Simulation summary

compound & space group & case & method & remark & result \\
\hline
molybdenum vanadium telluride MoVTe$_{4}$ & #187 & +0.75% (0001) biaxial strain & r2SCAN & - & density of states within about 0.2 eV of the Fermi energy 0.147 states/eV per atom; spin polarisation in the vicinity of the Fermi level 41.73 %; largest local spin magnetic moment μ$_{spin}$ 1.251 μ_B \\
LaPt$_{5}$ intermetallic & #191 & +3.6% shear deformation between [1$\bar{1}$00] and [11$\bar{2}$0] & r2SCAN & doubtful & density of states within about 0.2 eV of the Fermi energy 0.690 states/eV per atom \\
titanium monosilicide (TiSi) & #65 & ε_[001] = -3%, uniaxial & PBEsol & - & density of states within about 0.2 eV of the Fermi energy 0.558 states/eV per atom; strain-induced change in total energy 8.427 meV atom⁻¹; longitudinal stress in uniaxial tension (+) or compression (−) -6.184 GPa \\
gallium selenide (GaSe) & #194 & from an initial WZ structure & r2SCAN+D3(BJ) & - & density of states within about 0.2 eV of the Fermi energy 0.285 states/eV per atom; ⟨v$_{F}$⟩ 6.449 10⁵ m/s; ΔE (vs. P$\bar{6}$m2 phase) 336.6 meV atom⁻¹ \\